First-principles data

formula; space group; method; result
LaCo2Si4; Pnma; r2SCAN; "Si 3p orbital occupancy per atom 2.7; centroid of the occupied Si 3p PDOS (E_F = 0) -4.63 eV"
Ruddlesden-Popper dibarium stannate; #139; r2SCAN; "Ba 5p orbital occupancy per atom 5.9; barium 5p band centre (filled states only, valence band top at zero) -10.52 eV; Sn 5s orbital occupancy per atom 0.6; tin 5s band centre (filled states only, valence band top at zero) -6.10 eV; Sn 5p orbital occupancy per atom 0.9; tin 5p band centre (filled states only, valence band top at zero) -3.41 eV"
BiScSe3; R3m; r²SCAN+rVV10; "Sc 3d orbital occupancy per atom 1.6; Bi 6s orbital occupancy per atom 2.0; bismuth 6s band centre (filled states only, valence band top at zero) -10.71 eV; Bi 6p orbital occupancy per atom 2.3; Se 4p orbital occupancy per atom 4.6; selenium 4p band centre (filled states only, valence band top at zero) -2.53 eV"
K4Pa3Si4O17; C2/m; r2SCAN; "Si 3p orbital occupancy per atom 0.9; silicon 3p band centre (filled states only, valence band top at zero) -7.50 eV; O 2p orbital occupancy per atom 4.9; oxygen 2p band centre (filled states only, valence band top at zero) -5.79 eV"
Pb2SiSe4; #14; r²SCAN+rVV10; "Pb 6s orbital occupancy per atom 1.9; lead 6s band centre (filled states only, valence band top at zero) -7.01 eV; Pb 6p orbital occupancy per atom 1.6; Si 3p orbital occupancy per atom 2.3; Se 4p orbital occupancy per atom 4.5; selenium 4p band centre (filled states only, valence band top at zero) -2.02 eV"
LaO(NO3); Pmmn; r2SCAN; "O 2p orbital occupancy per atom 4.5; oxygen 2p band centre (filled states only, valence band top at zero) -2.67 eV"
CdAlNpO6; #163; r2SCAN; "Np 5f orbital occupancy per atom 3.5; neptunium 5f band centre (filled states only, valence band top at zero) -2.16 eV; O 2p orbital occupancy per atom 4.7; oxygen 2p band centre (filled states only, valence band top at zero) -2.51 eV"
YSc2In9; #123; r2SCAN; "Y 4d orbital occupancy per atom 2.4; centroid of the occupied Y 4d PDOS (E_F = 0) -2.27 eV; Sc 3d orbital occupancy per atom 2.0; centroid of the occupied Sc 3d PDOS (E_F = 0) -1.73 eV; In 5s orbital occupancy per atom 1.1; centroid of the occupied In 5s PDOS (E_F = 0) -5.63 eV"
C14H14Au2Cl2FeO2; P-1; r²SCAN+rVV10; "Fe 3d orbital occupancy per atom 6.7; iron 3d band centre (filled states only, valence band top at zero) -0.81 eV; Au 5d orbital occupancy per atom 9.5; gold 5d band centre (filled states only, valence band top at zero) -2.67 eV; H 1s orbital occupancy per atom 0.7; hydrogen 1s band centre (filled states only, valence band top at zero) -6.43 eV"
ZrTaRu2Si2; #6; r2SCAN; "Zr 4d orbital occupancy per atom 3.1; centroid of the occupied Zr 4d PDOS (E_F = 0) -2.86 eV; Ta 5d orbital occupancy per atom 3.9; centroid of the occupied Ta 5d PDOS (E_F = 0) -3.01 eV; Ru 4d orbital occupancy per atom 7.4; centroid of the occupied Ru 4d PDOS (E_F = 0) -2.91 eV"
CeOAt; P4/nmm; r²SCAN+rVV10; "Ce 5d orbital occupancy per atom 1.3; cerium 5d band centre (filled states only, valence band top at zero) -4.75 eV; Ce 4f orbital occupancy per atom 1.2; cerium 4f band centre (filled states only, valence band top at zero) -0.41 eV; O 2p orbital occupancy per atom 4.7; oxygen 2p band centre (filled states only, valence band top at zero) -4.75 eV"
C8H6N2O4; C2221; r²SCAN+rVV10; "N 2p orbital occupancy per atom 2.8; nitrogen 2p band centre (filled states only, valence band top at zero) -6.81 eV"
C7H17EuO11; #2; r²SCAN+rVV10; "C 2p orbital occupancy per atom 2.4; carbon 2p band centre (filled states only, valence band top at zero) -4.52 eV; O 2p orbital occupancy per atom 4.8; oxygen 2p band centre (filled states only, valence band top at zero) -3.23 eV"
La2Pd4Al3Sn; P-4m2; r2SCAN; "La 5d orbital occupancy per atom 2.0; centroid of the occupied La 5d PDOS (E_F = 0) -2.39 eV; La 4f orbital occupancy per atom 0.2; centroid of the occupied La 4f PDOS (E_F = 0) -1.91 eV; Pd 4d orbital occupancy per atom 9.3; centroid of the occupied Pd 4d PDOS (E_F = 0) -3.60 eV"
Mg2Cu2Ge; #15; r2SCAN; "Cu 3d orbital occupancy per atom 9.8; centroid of the occupied Cu 3d PDOS (E_F = 0) -3.49 eV; Ge 4s orbital occupancy per atom 1.7; centroid of the occupied Ge 4s PDOS (E_F = 0) -8.99 eV; Ge 4p orbital occupancy per atom 4.0; centroid of the occupied Ge 4p PDOS (E_F = 0) -3.38 eV"
La2NiAuC; #123; r2SCAN; "Au 5d orbital occupancy per atom 9.6; centroid of the occupied Au 5d PDOS (E_F = 0) -5.00 eV; C 2p orbital occupancy per atom 3.3; centroid of the occupied C 2p PDOS (E_F = 0) -3.14 eV"
RbK2OI; #123; r²SCAN+rVV10; "Rb 4p orbital occupancy per atom 6.0; rubidium 4p band centre (filled states only, valence band top at zero) -11.59 eV; K 3p orbital occupancy per atom 6.0; potassium 3p band centre (filled states only, valence band top at zero) -14.37 eV; O 2p orbital occupancy per atom 5.4; oxygen 2p band centre (filled states only, valence band top at zero) -0.62 eV"
C12H7FeNO3S3; #4; r²SCAN+rVV10; "C 2p orbital occupancy per atom 2.6; carbon 2p band centre (filled states only, valence band top at zero) -5.97 eV; O 2p orbital occupancy per atom 4.4; oxygen 2p band centre (filled states only, valence band top at zero) -7.16 eV; S 3p orbital occupancy per atom 3.9; sulfur 3p band centre (filled states only, valence band top at zero) -4.02 eV"
SrRh4Si3; #123; r2SCAN; "Rh 4d orbital occupancy per atom 8.4; centroid of the occupied Rh 4d PDOS (E_F = 0) -2.86 eV; Si 3p orbital occupancy per atom 2.8; centroid of the occupied Si 3p PDOS (E_F = 0) -3.69 eV"
C18H15IO2S; #4; r²SCAN+rVV10; "S 3p orbital occupancy per atom 3.8; sulfur 3p band centre (filled states only, valence band top at zero) -3.39 eV; I 5p orbital occupancy per atom 4.9; iodine 5p band centre (filled states only, valence band top at zero) -2.03 eV"
ThCr2Si2-type LaNi2As2; -; r2SCAN; "La 5d orbital occupancy per atom 2.3; La 4f orbital occupancy per atom 0.2; centroid of the occupied La 4f PDOS (E_F = 0) -2.03 eV; Ni 3d orbital occupancy per atom 8.9; centroid of the occupied Ni 3d PDOS (E_F = 0) -2.03 eV; As 4s orbital occupancy per atom 1.6"
K2Fe(TeO4)2·2H2O; #2; r²SCAN+U; "K 3p orbital occupancy per atom 6.0; potassium 3p band centre (filled states only, valence band top at zero) -12.57 eV; Fe 3d orbital occupancy per atom 6.1; iron 3d band centre (filled states only, valence band top at zero) -3.16 eV; H 1s orbital occupancy per atom 0.3; hydrogen 1s band centre (filled states only, valence band top at zero) -8.34 eV"
CrPdPt3; #12; r2SCAN; "Cr 3d orbital occupancy per atom 4.9; centroid of the occupied Cr 3d PDOS (E_F = 0) -2.16 eV; Pd 4d orbital occupancy per atom 9.2; centroid of the occupied Pd 4d PDOS (E_F = 0) -2.93 eV; Pt 5d orbital occupancy per atom 9.0; centroid of the occupied Pt 5d PDOS (E_F = 0) -3.40 eV"
CaSc5Al3; #193; r2SCAN; "Sc 3d orbital occupancy per atom 1.8; centroid of the occupied Sc 3d PDOS (E_F = 0) -1.23 eV; Al 3p orbital occupancy per atom 2.9; centroid of the occupied Al 3p PDOS (E_F = 0) -1.69 eV"
Ba3MgNp2O9; #5; r²SCAN+U; "Ba 5p orbital occupancy per atom 5.9; barium 5p band centre (filled states only, valence band top at zero) -12.20 eV; Np 6d orbital occupancy per atom 1.6; neptunium 6d band centre (filled states only, valence band top at zero) -4.02 eV; Np 5f orbital occupancy per atom 3.6; neptunium 5f band centre (filled states only, valence band top at zero) -1.76 eV"
Na2Pb3ThSe6; #12; r²SCAN+rVV10; "Pb 6s orbital occupancy per atom 2.0; lead 6s band centre (filled states only, valence band top at zero) -7.05 eV; Pb 6p orbital occupancy per atom 1.5; Th 6d orbital occupancy per atom 2.3; Th 5f orbital occupancy per atom 0.6; thorium 5f band centre (filled states only, valence band top at zero) -1.35 eV"
Cs2PtI2Br4; #139; r²SCAN+rVV10; "Cs 5p orbital occupancy per atom 6.0; cesium 5p band centre (filled states only, valence band top at zero) -7.04 eV; Pt 5d orbital occupancy per atom 8.4; platinum 5d band centre (filled states only, valence band top at zero) -3.59 eV; I 5p orbital occupancy per atom 5.3; iodine 5p band centre (filled states only, valence band top at zero) -1.30 eV"
Ba2Au2SnAs; #187; r2SCAN; "Ba 5p orbital occupancy per atom 6.0; centroid of the occupied Ba 5p PDOS (E_F = 0) -13.62 eV; Au 5d orbital occupancy per atom 9.7; centroid of the occupied Au 5d PDOS (E_F = 0) -4.51 eV; Sn 5s orbital occupancy per atom 1.7; centroid of the occupied Sn 5s PDOS (E_F = 0) -7.00 eV"
SrIn6Sn2; #123; r2SCAN; "Sn 5p orbital occupancy per atom 3.0; centroid of the occupied Sn 5p PDOS (E_F = 0) -2.53 eV"
CsCd2InCl6; #63; r²SCAN+rVV10; "In 5p orbital occupancy per atom 0.8; Cl 3p orbital occupancy per atom 5.6; chlorine 3p band centre (filled states only, valence band top at zero) -2.37 eV"
MgTi2MnIr2Ga2; P-4m2; r2SCAN; "Ti 3d orbital occupancy per atom 3.0; centroid of the occupied Ti 3d PDOS (E_F = 0) -2.40 eV; Mn 3d orbital occupancy per atom 5.6; centroid of the occupied Mn 3d PDOS (E_F = 0) -3.34 eV; Ir 5d orbital occupancy per atom 8.0; centroid of the occupied Ir 5d PDOS (E_F = 0) -3.51 eV"
EuZnB5O10; #14; r2SCAN; "Eu 5d orbital occupancy per atom 1.1; europium 5d band centre (filled states only, valence band top at zero) -3.14 eV; Eu 4f orbital occupancy per atom 6.2; europium 4f band centre (filled states only, valence band top at zero) -0.89 eV; Zn 3d orbital occupancy per atom 10; zinc 3d band centre (filled states only, valence band top at zero) -4.08 eV"